| Compound | Symmetry | System | Functional | Remark | Result |
|---|---|---|---|---|---|
| amorphous form of InGaZnO4 | - | Ga atom (neighbours O at 1.83, 1.83, 1.86 and 1.89 Å; nearest metal Zn at 2.92 Å; 4.07 Å from the defect) at interstitial H (charge 0; as H on metal; nearest metals Zn at 1.8 Å, Zn at 2.7 Å, Ga at 3.0 Å, Ga at 3.3 Å and Ga at 3.3 Å) | HSE06 on r2SCAN geometries | a learned potential made the glass; this method's Ga and In couplings were 30 to 70% too small in two measured radicals; the isotropic part lacks core polarization; this form is never the stable one in HSE06 | isotropic component of the ⁶⁹Ga hyperfine coupling tensor 8.3 MHz; principal ⁶⁹Ga hyperfine coupling constant of smallest magnitude 4.3 MHz; intermediate-magnitude principal value of the ⁶⁹Ga hyperfine tensor 5.0 MHz; ⁶⁹Ga HFC tensor principal value of greatest magnitude 15.5 MHz |
| amorphous Al2O3 surface with an OH density of 7.2 nm⁻² | - | reaction O-[C2H6ClSi]* + MoO2Cl2 → O-MoO2Cl* + [C2H6ClSi]Cl at a full inhibitor layer of dichlorodimethylsilane (bound by SiMe2Cl2 + H* → SiC2H6Cl* + HCl; 3.6 per nm²), cell footprint 1.11 nm², gas pressure set to 10 Pa | transition-state theory on r2SCAN+rVV10 | not checked against measurements; one patch of a glass that a learned potential made; the slab has a lower form; with estimated vibrations | Arrhenius activation energy at 400 °C, relative to the adsorbed state 2.03 eV; log10 of the first-order pre-exponential factor for reaction of the adsorbed species in s⁻¹ at 400 °C 12.4; log10 k_fwd (k_fwd in s⁻¹, adsorbed reactant) at 400 °C -2.8; log10 of the reverse rate constant in s⁻¹ at 400 °C 8.5; log10 of the reaction probability per impingement at T = 400 °C -17.0 |
| monoclinic HfO2 | P21/c | cobalt incorporated on the hafnium sublattice, μ_tot(q = +2) = 3 μB, μ_tot(q = +1) = 2 μB, q = +2 in a metastable atomic configuration | HISS | the same atoms are lower as another defect; the spin is unsure; the host also self-traps holes; such values missed their lab check | E_opt (vertical), hole photoionization to the valence band from charge +2 2.11 eV |
| oxygen vacancy near the a-HfO2/a-In3GaZn2O8 interface | - | 0.5 Å into the amorphous In3GaZn2O8 from interface 1, total charge 0, reaction: the O vacancy + H2 → 2 H on its cations | r2SCAN + transition-state theory with a kT/h prefactor | one path at one site in one model; not checked against measurements | log10 of the ZPE-corrected forward rate constant in s⁻¹ at 125 °C 1.9; log10 of the ZPE-corrected forward rate constant in s⁻¹ at 400 °C 6.6; zero-point-corrected log10 of the reverse reaction rate in s⁻¹ at 125 °C 1.8; zero-point-corrected log10 of the reverse reaction rate in s⁻¹ at 400 °C 6.6 |
| Si | - | substitutional palladium atom, M_tot = 0 μ_B at q = 0, M_tot = 1 μ_B at q = -1 | HISS | the spin is unsure | configuration coordinate displacement ΔQ for the 0/-1 transition 2.88 amu^½ Å; largest atomic displacement between the 0 and -1 charge states 0.17 Å |
| amorphous SiO2 surface with an OH density of 4.1 nm⁻² | - | reaction butanal → C4H8O* (in which the surface's O-Si bond parts), surface cell area 1.45 nm² | r2SCAN+rVV10 | not checked against measurements; one patch of a glass that a learned potential made; the slab has a lower form | energy change of reaction from isolated reactants to adsorbed products -1.54 eV |
| EuGe2-type CaSi2 | P-3m1 | r2SCAN structure | DFT-r2SCAN | - | ballistic-limit conductance per cross-sectional area, current crossing the (0001) plane 0.144 ×10¹⁵ S/m²; ballistic-limit conductance per cross-sectional area, current crossing the (10-10) plane 0.210 ×10¹⁵ S/m²; ballistic-limit conductance per cross-sectional area, current crossing the (11-20) plane 0.209 ×10¹⁵ S/m²; ballistic-limit conductance per cross-sectional area, current crossing the (10-11) plane 0.196 ×10¹⁵ S/m² |
| the second transition state in the aqueous cleavage of the Si-Ge bond of Si(GeH3)2(OH)-GeH3 (a cluster model of SiGe) by water | - | 3 further explicit waters, in pure water, associative path; at this point: H transfer | B3LYP-D4/C-PCM | - | length of the Si–Ge bond to the leaving group 2.639 Å; absolute value of the imaginary frequency 367 cm^-1 |